Calculated properties

CoAl₂ (P3̄m1) by rSCAN → density of electronic states g(E) within roughly 0.4 eV on either side of the Fermi level 0.475 states/eV per atom, DOS spin polarization near E_F -25.30 %, largest on-site spin moment 0.947 Bohr magnetons
TaNbWVO₈ (Pm) by PBEsol → density of electronic states g(E) within roughly 0.4 eV on either side of the Fermi level 0.612 states/eV per atom, largest on-site spin moment 0.001 Bohr magnetons
V₂AlO₄ (Imma), manganese dopant on a vanadium site (6-fold site), 1 out of 8 by AM05 → density of electronic states g(E) within roughly 0.4 eV on either side of the Fermi level 0.514 states/eV per atom, DOS spin polarization near E_F 79.79 %, M_tot per cell 21.95 Bohr magnetons, largest on-site spin moment 4.260 Bohr magnetons
ScZrGa₂Ge₂ (Amm2) by LDA → density of electronic states g(E) within roughly 0.4 eV on either side of the Fermi level 0.434 states/eV per atom
ScHfCN (R3m), oxygen dopant on a nitrogen site, 14.3% O-doped by PBE (remark: doubtful: the average over energy may be far from the value at the Fermi level itself, and can even change the other way) → density of electronic states g(E) within roughly 0.4 eV on either side of the Fermi level 0.101 states/eV per atom
Au5Sn (R32), Cd substituting for Sn, 1 in 4 by r2SCAN (remark: doubtful) → density of electronic states g(E) within roughly 0.4 eV on either side of the Fermi level 0.305 states/eV per atom
FeNi (Pm3̄m) by PBEsol → density of electronic states g(E) within roughly 0.4 eV on either side of the Fermi level 1.503 states/eV per atom, DOS spin polarization near E_F -77.78 %, largest on-site spin moment 2.691 Bohr magnetons [measured: Fe0.5Ni0.5 (alloy, Fm-3m): ordered moment 2.54 μB (single crystal, for Fe, 300 K, disordered, neutron scattering)]
Ta4Zn5 (I4/mmm), Ag substituting for Zn (12-fold site), 10% Ag by vdW-DF-cx → density of electronic states g(E) within roughly 0.4 eV on either side of the Fermi level 0.514 states/eV per atom
ordered MoVS₂.₅Se₁.₅ (P3m1), arsenic dopant on a selenium site (site 2 of 3), 16.7% As-doped by LDA → density of electronic states g(E) within roughly 0.4 eV on either side of the Fermi level 0.484 states/eV per atom, DOS spin polarization near E_F -3.62 %, M_tot per cell 1.247 Bohr magnetons, largest on-site spin moment 0.387 Bohr magnetons
Fe2PdPt5 (Fmmm) by LDA → density of electronic states g(E) within roughly 0.4 eV on either side of the Fermi level 1.087 states/eV per atom, DOS spin polarization near E_F -8.93 %, largest on-site spin moment 3.016 Bohr magnetons
δ-molybdenum mononitride (P6₃mc) by rVV10 → density of electronic states g(E) within roughly 0.4 eV on either side of the Fermi level 0.403 states/eV per atom
TaMoSe3Te (P3m1) by LDA (remark: doubtful) → density of electronic states g(E) within roughly 0.4 eV on either side of the Fermi level 0.472 states/eV per atom
Nb₃As₃I₂Br (Cm) by r2SCAN → density of electronic states g(E) within roughly 0.4 eV on either side of the Fermi level 0.529 states/eV per atom
TaSiC₂ (R3m), neutral interstitial hydrogen atom, simulation box of 28 atoms by PBEsol → density of electronic states g(E) within roughly 0.4 eV on either side of the Fermi level 0.328 states/eV per atom
Zr₆CN₅ (C2/m) by LDA → density of electronic states g(E) within roughly 0.4 eV on either side of the Fermi level 0.296 states/eV per atom
ordered Ti₀.₂₅Zr₀.₇₅S₀.₂₅Se₁.₇₅ (P3m1), antimony dopant on a selenium site (site 5 of 7), 1 out of 21 by GFN1-xTB (tight binding) → density of electronic states g(E) within roughly 0.4 eV on either side of the Fermi level 0.699 states/eV per atom
Ni₃Cu₃Sb₂ (P4̄m2), silicon dopant on an antimony site (next to 4 Cu and 8 Ni), 25% Si-doped by AM05 → density of electronic states g(E) within roughly 0.4 eV on either side of the Fermi level 0.557 states/eV per atom
Ti₂CN (R3̄m), lead dopant on a titanium site (next to 6 C), 25% Pb-doped by PBE → density of electronic states g(E) within roughly 0.4 eV on either side of the Fermi level 0.184 states/eV per atom
ordered In₀.₅Ga₀.₅Sb (Cm), neutral vacancy on the gallium sublattice, simulation box of 36 atoms by PBE → density of electronic states g(E) within roughly 0.4 eV on either side of the Fermi level 0.380 states/eV per atom
Sr2TiNbO6 (I4/m) by PBE → density of electronic states g(E) within roughly 0.4 eV on either side of the Fermi level 0.224 states/eV per atom
PtCuAl2 (P4/mmm), Ir substituting for Pt, 25% Ir by PBE → density of electronic states g(E) within roughly 0.4 eV on either side of the Fermi level 0.280 states/eV per atom
A15 Ta₃Sb by AM05 → density of electronic states g(E) within roughly 0.4 eV on either side of the Fermi level 0.453 states/eV per atom
Zr₃CP (R3c) by PBE → density of electronic states g(E) within roughly 0.4 eV on either side of the Fermi level 0.612 states/eV per atom
PtNiSi₂ (Pmc2₁), neutral vacancy on the silicon sublattice (next to 4 Ni, 2 Pt and 2 Si), simulation box of 32 atoms by RPBE → density of electronic states g(E) within roughly 0.4 eV on either side of the Fermi level 0.257 states/eV per atom
ordered SnSSe₀.₅Te₀.₅ (P3m1) by PBE+D3(BJ) → density of electronic states g(E) within roughly 0.4 eV on either side of the Fermi level 0.256 states/eV per atom
TiW (Cmmm) by PBE → density of electronic states g(E) within roughly 0.4 eV on either side of the Fermi level 1.294 states/eV per atom
VSiC2 (P3m1), Bi substituting for V (site 2 of 2), 12.5% Bi by PBEsol → density of electronic states g(E) within roughly 0.4 eV on either side of the Fermi level 0.402 states/eV per atom
SbVS4 (P-6m2) by PBE+D3(BJ) → density of electronic states g(E) within roughly 0.4 eV on either side of the Fermi level 0.509 states/eV per atom, DOS spin polarization near E_F -17.34 %, largest on-site spin moment 0.783 Bohr magnetons
AgCuAl₂ (P4mm), lithium dopant on a silver site, 25% Li-doped by rSCAN → density of electronic states g(E) within roughly 0.4 eV on either side of the Fermi level 0.320 states/eV per atom
D024 HfPd₃ (P6₃/mmc), tantalum dopant on a hafnium site (site 1 of 2), 8.33% Ta-doped by PBE → density of electronic states g(E) within roughly 0.4 eV on either side of the Fermi level 0.186 states/eV per atom
ordered Ge₀.₂₅Si₀.₇₅ (R3̄), neutral vacancy on the germanium sublattice, simulation box of 32 atoms by PBE → density of electronic states g(E) within roughly 0.4 eV on either side of the Fermi level 0.203 states/eV per atom
Hf₄Al₃ (Cmmm), gallium dopant on an aluminum site, 1 out of 12 by PBE → density of electronic states g(E) within roughly 0.4 eV on either side of the Fermi level 0.462 states/eV per atom